## La$_{2}$PdAgGe$_{2}$ (11-20) [P-6m2, No. 187], 6.6 Å film
GGA-PBEsol results
mean density of states in a window of roughly ±0.2 eV centred on E$_{F}$: 0.850 states/eV per atom

## NbGeTe$_{4}$ [Cmc2$_{1}$, No. 36], nanosheet, 1 layer
HSE12s results
electron work function: 4.54 eV

## TiZnGa [P6$_{3}$/mmc, No. 194]
mBEEF results
remark: doubtful: it includes the strain energy of another functional's geometry
E$_{form}$: -0.41 eV atom⁻¹

## Ag$_{5}$Cu$_{6}$Al [Cm, No. 8]
HSE results
remark: doubtful
mean density of states in a window of roughly ±0.4 eV centred on E$_{F}$: 0.213 states/eV per atom

## Zr$_{4}$WZn$_{3}$ (110) [P4/mmm, No. 123], 4.7 Å film
HSE results
calculated bandgap energy: 0.00 eV

## TiIr$_{2}$RhAl$_{4}$ [R-3m, No. 166], In$_{Al}$ (8-fold site), 1 in 16
HSE results
remark: not the ground state; doubtful: it includes the strain energy of another functional's geometry
substitution energy E$_{sub}$: 1.23 eV

## NbGa (001) [I4$_{1}$/amd, No. 141], 4.9 Å film
r2SCAN+D3(BJ)-ATM results
γ$_{surf}$: 1.94 J/m²

## Ba$_{2}$PtAl (11-20) [R3m, No. 160], 8.9 Å film
GGA-PBEsol results
calculated bandgap energy: 0.00 eV

## CaAu$_{8}$Al$_{4}$ [C2/m, No. 12]
r²SCAN results
mean density of states in a window of roughly ±0.4 eV centred on E$_{F}$: 0.300 states/eV per atom

## ordered GeS$_{0.25}$Se$_{0.75}$, Te$_{Se}$ (site 1 of 2) in a sheet, 16.7% Te
GGA-PBEsol results
electron affinity (EA): 3.40 eV

## Mg5Zn3 [C2/m], Ga substituting for Zn (next to 8 Mg and 4 Zn), 1 in 12
MACE-MPA-0 (machine-learned potential) results
substitution energy E$_{sub}$: -0.12 eV

## Ba$_{2}$SnTe$_{3}$ [P-3m1, No. 164], V$_{Te}$[0] (next to 6 Ba), 24-atom cell
GGA-PBEsol results
calculated largest energy gap near the Fermi level: 1.179 eV
calculated energy gap between occupied and unoccupied states: 0.000 eV

## Mg2Pt6B [P4/mmm], neutral Mg vacancy, 36-atom cell
r²SCAN results
average outward displacement of the defect's nearest neighbors: 0.075 Å
maximum host-atom displacement: 0.320 Å

## Ag4Al3, (100) film, about 11 Å thick ({211} on the underlying cubic axes), with Hg for the outermost Ag
N12 results
electron work function: 4.20 eV

## PbVAsO$_{6}$ (11-20) [P312, No. 149], 10.0 Å film
HSE results
electron affinity (EA): 4.82 eV

## Sc$_{3}$CuAl$_{2}$ (101) [P4/mmm, No. 123], 6.1 Å film
vdW-DF3-opt2 results
mean density of states in a window of roughly ±0.2 eV centred on E$_{F}$: 0.908 states/eV per atom

## CdTe (001) [Pnma, No. 62], 11.5 Å film
GGA-PBEsol results
VBM depth below vacuum: 5.33 eV
measured: CdTe (phase not stated): ionisation energy 5.78 eV (p-type, quoted as hole affinity)

## RbVP$_{2}$S$_{7}$ [C2, No. 5], P$_{i}$[0], 33-atom cell
HSE results
maximum host-atom displacement: 1.240 Å

## KH$_{2}$N (010) [P2$_{1}$2$_{1}$2, No. 18], 10.5 Å film
HSE results
calculated direct band gap: 2.934 eV

## Co$_{2}$Mn$_{3}$O$_{8}$ [C2/m, No. 12], Mn$_{Co}$[0], 26-atom cell
HLE16 results
net spin magnetic moment per cell: 4 μ_B
highest spin magnetic moment among all atomic sites: 4.593 μ_B

## RuPdP (110) [F-43m, No. 216], 9.8 Å film
SCAN+rVV10 results
calculated bandgap energy: 0.00 eV

## Pb8S5Se3 [P-1], neutral S vacancy (site 2 of 3), 32-atom cell, from the pure elements
GGA-PBEsol results
formation energy: 2.01 eV

## Gd$_{2}$SnS$_{5}$ [Pbam, No. 55], Ca$_{Gd}$, 1 in 8
r²SCAN results
calculated largest energy gap near the Fermi level: 0.281 eV
calculated energy gap between occupied and unoccupied states: 0.000 eV

## NbTi$_{5}$Si$_{6}$ [Immm, No. 71], Al$_{Si}$ (site 1 of 3), 1 in 12
optB88-vdW results
remark: doubtful: it includes the strain energy of another functional's geometry
substitution energy E$_{sub}$: 0.00 eV

## MnFe$_{2}$Co$_{3}$Ni$_{6}$ [P2/m, No. 10], Ag$_{Fe}$, 1 in 4
HSE results
remark: doubtful: it includes the strain energy of another functional's geometry
substitution energy E$_{sub}$: 1.83 eV

## AuCoS$_{2}$ (010) [P2/c, No. 13], 16.6 Å film
r²SCAN results
electron affinity (EA): 5.07 eV

## Ag$_{5}$In [P-62m, No. 189], Pb$_{In}$, 1 in 6
r²SCAN results
substitution energy E$_{sub}$: 0.69 eV

## NaBaAgSnSe$_{4}$ [I-4, No. 82], Ca$_{Na}$, 1 in 4
MACE-MPA-0 (machine-learned potential) results
substitution energy E$_{sub}$: -1.24 eV

## BaMnS2O8 [R-3]
HSE results
cell parameter a: 4.966 Å
c-axis length: 22.56 Å

## Hf$_{3}$S$_{2}$Se$_{2}$Te$_{2}$ [C2, No. 5]
PET-MAD-S 1.6+D3(BJ) (machine-learned potential) results
compression modulus: 30 GPa

## Sc$_{4}$InGeC$_{2}$ [P-6m2, No. 187], Ge$_{i}$[0], 32-atom cell, from the pure elements
SCAN+rVV10 results
remark: doubtful: it includes the strain energy of another functional's geometry
formation energy: 1.18 eV

## K$_{2}$Pb$_{2}$Ge$_{2}$O$_{7}$ (10-10) [P-3, No. 147], 15.0 Å film
HSE results
VBM depth below vacuum: 5.60 eV